orthorhombic SrCd6ZnAg3 (space group Amm2) was studied in PET-OMat-S (machine-learned potential), where its ΔH_f equals -0.14 eV/atom.
The (100) surface plane of tetragonal Ti4MnBi2 (space group I4/mcm) (d_slab = 10.4 Å) was studied in PBEsol, where its near-Fermi-level density of states (DOS, window half-width ≈ 0.2 eV) equals 0.997 states/eV per atom, its DOS spin polarization near E_F equals 9.61 % and its maximum spin magnetic moment on a single atom equals 0.274 μ_B.
Within r²SCAN0, Pt4Sn3GeSe4 (space group P1) (remark: doubtful: it includes the strain energy of another functional's geometry) is found to have an enthalpy of mixing ΔH_mix from the Pca21 end members PtSnSe and PtGeSe of 16.98 meV atom⁻¹.
Within PET-OMat-S (machine-learned potential), a silicon-on-indium substitution (site 2 of 2) in monoclinic In2GaAl3P6 (space group Pm) (sublattice concentration 1/4) is found to have a substitution energy E_sub of 0.53 eV.
Within HSE06, tetragonal zircon BiVO4 (space group I41/amd) is found to have a ΔH_f of -1.98 eV/atom.
tetragonal Al2InGaN4 (space group I-4) was studied in r²SCANh, where its computed energy gap equals 3.26 eV.
A neutral vacant magnesium site in monoclinic Mg2ZrO4 (space group C2/m) (42 atoms/cell) was studied in HSE06, where its computed largest energy gap near the Fermi level equals 3.397 eV, its computed highest occupied to lowest unoccupied eigenvalue gap equals 1.993 eV, its net spin magnetisation per cell equals 2 μ_B and its maximum spin magnetic moment on a single atom equals 0.670 μ_B.
Within HSE06, a sodium-on-tantalum substitution (site 2 of 2) in 6R-tantalum disulfide (sublattice concentration 1/8) (remark: doubtful: it includes the strain energy of another functional's geometry) is found to have a substitution energy E_sub of 4.27 eV.
Within DD-RSH-CAM, Al2PAs (space group Pca21) is found to have a computed largest energy gap near the Fermi level of 1.240 eV and a computed highest occupied to lowest unoccupied eigenvalue gap of 1.240 eV.
InBi3Te4 (space group I4/mmm) was studied in PBEsol (remark: doubtful), where its near-Fermi-level density of states (DOS, window half-width ≈ 0.4 eV) equals 0.502 states/eV per atom.
Within PBEsol, a germanium-on-arsenic substitution in trigonal HfTiAsP (space group P-3m1) (sublattice concentration 1/8) is found to have a near-Fermi-level density of states (DOS, window half-width ≈ 0.4 eV) of 0.347 states/eV per atom.
A cadmium-on-magnesium substitution (14-fold site) in tetragonal Ca2Mg3Y (space group P4/mmm) (sublattice concentration 1/12) was studied in HSE06, where its substitution energy E_sub equals -0.56 eV.
Within BEEF-vdW, the (001) surface of RbSbO2 (space group C2/c) (7.0 Å film) (remark: doubtful: it includes the strain energy of another functional's geometry) is found to have a surface formation energy of 0.27 J m-2.
Within rev-vdW-DF2, Mo substituting for Bi in Pd2BiTe3 (space group P-3m1) (1 in 6) (remark: doubtful: it includes the strain energy of another functional's geometry) is found to have a substitution energy E_sub of 3.36 eV.
Within r2SCAN, the (10-10) surface plane of trigonal MnHfSb2 (space group P-3m1) (d_slab = 6.9 Å) is found to have a near-Fermi-level density of states (DOS, window half-width ≈ 0.2 eV) of 0.452 states/eV per atom, a DOS spin polarization near E_F of 2.49 % and a maximum spin magnetic moment on a single atom of 3.808 μ_B.
An indium-on-copper substitution in L12 AuCu3 (In doping level: 4.17%) was studied in PBEsol, where its near-Fermi-level density of states (DOS, window half-width ≈ 0.4 eV) equals 0.306 states/eV per atom.